Simulation summary

crystal	space group	system	method	electrons' conductivity mass on HSE06's bands [mₑ]
BaHfN2	#129	-	a thermal average over PBEsol's bands (fitted to HSE06's)	0.302
CdZnSi2P4	#82	-	a thermal average over PBEsol's bands (fitted to HSE06's, with spin-orbit coupling)	0.406
Mg2ZnO3	#71	carriers: electrons	a thermal average over PBEsol's bands (fitted to HSE06's)	0.331
K2NaAs	#194	-	a thermal average over PBEsol's bands (fitted to HSE06's)	0.159
SrAuO2	C2/m	-	a thermal average over PBEsol's bands (fitted to HSE06's, with spin-orbit coupling)	0.579
PtS2	#166	-	a thermal average over PBEsol's bands (fitted to HSE06's, with spin-orbit coupling)	0.523
AgZn2InS4	#121	-	a thermal average over PBEsol's bands (fitted to HSE06's)	0.197
tetragonal AgGaS2	-	-	a thermal average over PBEsol's bands (fitted to HSE06's)	0.204
Ag2InGaO4	#164	carriers: electrons	a thermal average over PBEsol's bands (fitted to HSE06's)	0.342